With r2SCAN, we obtain for Cr2NdB6 in Immm (remark: metallic, and in good metals electrons carry most of the heat) a bulk over shear modulus of 1.08, a longitudinal sound speed of 8.63 km/s, a transverse sound speed of 5.55 km/s, a mean sound speed of 6.09 km/s, a Debye temperature of 856 K and a minimum lattice thermal conductivity of 2.4 W/(m K).

With r²SCAN+U+rVV10, we obtain for CrPbCs2Cl6 in I4/m a formation energy of -1.77 eV/atom.

With r2SCAN, we obtain for Al10Ru2Gd in Cmcm a states at the Fermi level of 0.23 per eV per atom.

With r2SCAN, we obtain for AlIr2La2 in C2/c an absorption of a small sphere in water (400 to 700 nm) of 13 μm²/μm³ and an absorption of a small sphere in water (700 to 1350 nm) of 5.1 μm²/μm³.

With r2SCAN, we obtain for delafossite copper tantalum nitride an electrons per atom (filled shells, Cu 3d) of 9.6, a band centre from the valence band top (filled shells, Cu 3d) of -1.89 eV, an electrons per atom (filled shells, Ta 5d) of 2.6, a band centre from the valence band top (filled shells, Ta 5d) of -4.76 eV, an electrons per atom (filled shells, N 2p) of 4.3 and a band centre from the valence band top (filled shells, N 2p) of -4.12 eV.

Calculations on Al2PdFe in P4/mmm with r2SCAN yield a resistivity times mean free path along worst axis of 49.3 ×10⁻¹⁶ Ω m².

Calculations on ZnRh4V3 in Pmma with r2SCAN yield a largest spin moment within a sphere of 1.33 μB.

With r2SCAN, we obtain for Au6Mg5Sc in Immm a volume of 17.9 Å³/atom.

Calculations on SnLaCsBr6 in P312 with r²SCAN+rVV10 yield a nearest neighbours (La–Br) of 2.95 Å, a nearest neighbours (Sn–Br) of 2.97 Å and a nearest neighbours (Cs–Br) of 3.56 Å.

With r2SCAN, we obtain for Co2YLaGe2C in Cm a volume of 17.2 Å³/atom.

With r2SCAN, we obtain for Ir2TaYSb2 in Pmn21 a mean Bader charge (Y) of 1.69 e, a mean Bader charge (Ta) of 1.57 e, a mean Bader charge (Ir) of -1.60 e and a mean Bader charge (Sb) of -0.03 e.

With r²SCAN+rVV10, we obtain for C23H13NO2 in P21/m a hole mass (along b) of 6.7 m_e, a hole mass (at 9° from c) of 14 m_e and a hole mass (at 9° from the normal to the bc plane) of 30 m_e.

Calculations on Y2ScRu in Imm2 with r2SCAN yield a mean interband ε2 from 800 to 2500 nm of 31.

With r2SCAN, we obtain for Ga2Ca8Si in C2/m a bulk modulus of 28 GPa.

With r2SCAN, we obtain for half-Heusler AlLiGe a distance to the next valence band of 0.00 eV.

With r2SCAN, we obtain for In2MgCu2S5 in Cm a bulk over shear modulus of 2.78, a longitudinal sound speed of 4.97 km/s, a transverse sound speed of 2.45 km/s, a mean sound speed of 2.75 km/s, a Debye temperature of 294 K and a minimum lattice thermal conductivity of 0.71 W/(m K).

With r²SCAN+rVV10, we obtain for YBaKBr6 in P-31c a nearest neighbours (Y–Br) of 2.80 Å, a nearest neighbours (Ba–Br) of 3.21 Å and a nearest neighbours (K–Br) of 3.26 Å.

With r2SCAN, we obtain for In2AuNi2 in P4/mbm a states at Fermi level with spin-orbit coupling of 0.52 per eV per atom.

Calculations on Dy5Ga3 in I4/mcm with r2SCAN yield a shear modulus of 36.1 GPa, a Young's modulus of 90.6 GPa, a Poisson ratio of 0.26, a density of 8.35 g/cm³, a hydrostatic bulk modulus of 61.2 GPa and a universal anisotropy index of 0.59.

Calculations on SnSc3Cs3S8 in R-3m with r²SCAN+rVV10 yield an electron density of states mass of 0.44 m_e, an effective density of conduction states at 300 K of 7.3e+18 per cm³, a distance to the next conduction band of 1.45 eV, a hole mass of 0.90 m_e, a hole density of states mass of 2.1 m_e and an effective density of valence states at 300 K of 7.4e+19 per cm³.

Calculations on Ga2Rh2YLa in P-3m1 with r2SCAN yield a mean Bader charge (La) of 1.53 e, a mean Bader charge (Y) of 1.69 e, a mean Bader charge (Rh) of -1.38 e and a mean Bader charge (Ga) of -0.23 e.

Calculations on Mg(H2PO2)2·6H2O in P42/nmc with r²SCAN+rVV10 yield a gap slope with pressure of 34.3 meV/GPa, a calculated gap slope with log volume of -1.02 eV, a calculated least direct gap slope with log volume of -2.16 eV and a hydrostatic bulk modulus of 29.6 GPa.

Calculations on W2Ru5ZnB2 in P4/mbm with r2SCAN yield a volume of 12.3 Å³/atom.

Calculations on CaGe5Br12 in C2/m with r²SCAN+rVV10 yield a mean electron effective mass of 0.49 m_e.